Crystal & Symmetry & Case & Method & Relative volume change [%] \\
\hline
MnCoPt4Al2 & R-3m, rhombohedral & at 15 GPa & GGA-PBEsol & -6.052 \\